Calculated properties

Ta2Pd9Te (P4/mmm), V substituting for Ta, 1 in 4 by r²SCAN -> cell length a 3.955 Å, c-axis lattice parameter 12.11 Å, ⟨d⟩ from the doped site to its 12 NNs 2.770 Å, volume change per atom -0.922 %
hexagonal SrCuP (P6_3/mmc), Sn substituting for P, 1 in 8 by r²SCAN -> cell length a 4.145 Å, c-axis lattice parameter 8.672 Å, ⟨d⟩ from the doped site to its 3 NNs 2.557 Å, volume change per atom 3.736 %
LiSnBr3 (P-1), Se substituting for Br (next to 1 Li), 1 in 18 by r²SCAN -> cell length a 4.451 Å, length of lattice vector b 6.943 Å, c-axis lattice parameter 10.13 Å, volume change per atom -2.718 %
Zr3TiN4 (P-1), P substituting for N (next to 1 Ti and 5 Zr), 1 in 16 by r²SCAN -> cell length a 3.233 Å, length of lattice vector b 5.582 Å, c-axis lattice parameter 5.582 Å, ⟨d⟩ from the doped site to its 6 NNs 2.431 Å, volume change per atom 3.421 %
monoclinic NaH2I (P2_1/m), Br substituting for I, 1 in 8 by r2SCAN+D3(BJ) -> cell length a 4.375 Å, length of lattice vector b 4.405 Å, c-axis lattice parameter 9.377 Å, ⟨d⟩ from the doped site to its 5 NNs 2.966 Å, volume change per atom -2.102 %
Au4Zn3In (Pmma), Al substituting for In, 1 in 4 by PBEsol (remark: doubtful: the k-mesh, or the interpolation on it, may be too coarse) -> cell length a 8.671 Å, length of lattice vector b 6.743 Å, c-axis lattice parameter 4.417 Å
rhombohedral MgCd6Te7 (R3m), Zn substituting for Cd (site 1 of 6), 1 in 18 by r²SCAN -> cell length a 4.614 Å, c-axis lattice parameter 79.04 Å, ⟨d⟩ from the doped site to its 4 NNs 2.681 Å, volume change per atom -0.962 %
cubic Cs2NaInBr6 (Fm-3m) by r²SCAN -> cell length a 11.17 Å
β-HfMo2O8 (C2/c), W substituting for Mo, 1 in 8 by HSE06 -> cell length a 11.36 Å, length of lattice vector b 7.996 Å, c-axis lattice parameter 7.452 Å, ⟨d⟩ from the doped site to its 5 NNs 1.867 Å, volume change per atom -0.022 %
trigonal Ti3Ta4VC4 (P3m1) by r²SCAN -> cell length a 3.061 Å, c-axis lattice parameter 19.49 Å
CaCuSn (Pnma), Pb substituting for Sn, 1 in 8 by r²SCAN -> cell length a 7.413 Å, length of lattice vector b 4.568 Å, c-axis lattice parameter 7.853 Å, ⟨d⟩ from the doped site to its 4 NNs 2.774 Å, volume change per atom 0.619 %
tetragonal Pd2OCl2 (I4_1/amd), N substituting for O, 12.5% N by r²SCAN -> cell length a 6.389 Å, c-axis lattice parameter 9.794 Å, ⟨d⟩ from the doped site to its 4 NNs 1.928 Å, volume change per atom -0.189 %